HSE06 at r²SCAN's lattice predicts that the boron–boron complex (BMg–BMg) in magnesium oxide (charge -1, C2v symmetry, local vibrational mode: the 2nd highest of 5, shared by the defect's B and B) (remark: its lab check passed, but had no case like this) has a harmonic wavenumber of 1010 cm-1.
r²SCAN on HSE06 geometries gives the manganese–arsenic complex (MnGa–AsN) in gallium nitride (charge +1, spin 3/2, about Cs symmetry, nucleus: As with 1 Mn at 2.28 Å and 3 Ga at 2.30 to 2.31 Å, part of the defect, 2.28 Å from the atom with the most spin) a quadrupole coupling eQVzz/h of ⁷⁵As of 125 MHz and a net spin on the atom (in its Voronoi cell) of -0.126 electrons.
RPBE + harmonic transition-state theory on rescaled rev-vdW-DF2 geometries and vibrations gives O diffusion into the Al/Ru-terminated RuAl(110) surface (the most weakly bound atom of an adsorbed layer of 10.5 O atoms/nm² (8 per cell), with the others left on the surface, from its most stable site on the surface to that up to 2.15 Å deep) (remark: not checked against measurements; the saddle leads to a state with another adatom moved) a log10 of the rate constant in s⁻¹ (200 °C) of -1.6, a log10 of the rate constant in s⁻¹ (300 °C) of 0.9 and a log10 of the rate constant in s⁻¹ (400 °C) of 2.7.
r²SCAN gives the 13 O atoms (those within 4 Å of the defect) at an O vacancy holding one H (charge -1; as H on metal; the missing O was bonded to 2 In and 1 Ga; nearest metals Ga at 1.8 Å, In at 2.0 Å, In at 2.4 Å, In at 3.4 Å and In at 3.5 Å) in amorphous In-Ga-O with In:Ga = 2:1 (remark: not checked against measurements; a learned potential made the glass; it may ionize in a larger cell; metals trap two of the electrons, and in HSE06 such forms are almost never as stable as charge +1; includes a lasting rearrangement of the glass; without the cell's charged background, about 0.2 eV higher per unit of positive charge) a mean initial-state O 1s binding-energy shift (relative to the same atoms without the defect) of 0.12 eV.
r²SCAN molecular dynamics predicts that one impact of a neutral 25 eV Ar atom on OH-passivated Si(111) surface with every top Si atom bonded to one OH (incident along the normal, aimed at a point 0.1 Å from the highest Si atom, on a line that passes 0.70 Å from H 2.1 Å above the top and 0.18 Å from O 1.7 Å above the top, slab at 0 K, depths below the host's highest atom, negative above it) (remark: one trajectory, not a mean) has a gain in potential energy (at 82.7 fs) of 13.81 eV, a gain in potential energy (at 123.3 fs) of 15.80 eV, a gain in potential energy (at 164 fs) of 13.12 eV, a gain in potential energy (at 205.1 fs) of 12.40 eV, a gain in potential energy (at 245.4 fs) of 11.94 eV and a gain in potential energy (at 286.1 fs) of 10.84 eV.
PBEsol (partly with r²SCAN force constants) + T-matrix and Boltzmann transport predicts that a substitutional lanthanum impurity at the silicon site (LaSi) in 4H-silicon carbide (4H polytype, quasi-cubic (k) Si site, neutral, 1 unpaired electron, 1e20 defects/cm³, averaged over directions) (remark: the same calculation in r2SCAN missed its lab check; leaves out scattering by the defect's spin or reorientation; from a small supercell, whose images affect the defect strongly; the force constants are rough; sensitive to a small gap between the defect's levels) has a reduction of the lattice thermal conductivity at 300 K of 73 % and an added thermal resistivity at 300 K of 6.5 m K/kW.
r²SCAN+rVV10//rev-vdW-DF2 predicts that O adatom on the Rh(111) surface with an initial CHC areal density of 3.0 nm⁻² (1.01 nm² cell) (remark: the same calculation in rev-vdW-DF2 missed its lab check on clean surfaces; the slab's lower magnetic state isn't used) has a formation energy (against H2O(g) and H2(g)) of 0.35 eV and a change in adsorption energy from the clean surface (positive if weaker) of 0.18 eV.
RPBE on r²SCAN geometries predicts that the recoil ejection of V from the surface of bare VN(100) (kick along the outward normal to the V atom, which has 5 V-N bonds to the surface and lies 0.33 Å below the highest atom, 0.67 nm² cell at 0 K) (remark: not checked against measurements; the free atom's calculated spin isn't the real one's) has a frozen-atom removal energy (to take neutral V far away with every atom frozen) of 7.34 eV.